First-principles data

crystal & symmetry & case & method & result \\
\hline
BaBeSiSe₄ & Ama2, #40 & temperature: 300, bands: hse06, carriers: holes, doping: 19 & AMSET (r2SCAN's bands fitted to HSE06's, with spin-orbit coupling) & μ_h (AMSET, 300 K) 10 cm²/Vs; second-best-axis μ_p at room temperature computed with AMSET 12 cm²/Vs; Fröhlich scattering fraction for holes in the impurity-free crystal at room temperature 99 %; 1/τ_POP (holes, pure crystal, 300 K) 148.1 per ps; hole mobility at p = 10¹⁹ cm⁻³ and 300 K (AMSET) 17 cm²/Vs; σ (p = 10¹⁹ cm⁻³, 300 K, AMSET) 28 S/cm \\
Lu6TeO12 & R-3 & temperature: 300 & r2SCAN & κ_L along the highest-κ direction at room temperature (r2SCAN, BTE) 6.38 W/(m·K); isotope-pure κ_ph at room temperature, averaged over directions (BTE, r2SCAN) 5.52 W/(m·K); four-phonon scattering rate of heat-carrying phonons normalized to their total rate at room temperature (Boltzmann equation, r2SCAN functional) 8.1 %; phonon mean free path at 50% cumulative lattice thermal conductivity at room temperature (BTE, r2SCAN) 73.4 nm; a-axis lattice thermal conductivity at room temperature (r2SCAN, phonon BTE) 5.08 W/(m·K); component of the lattice thermal conductivity tensor along b at room temperature (DFT-r2SCAN, BTE) 5.08 W/(m·K) \\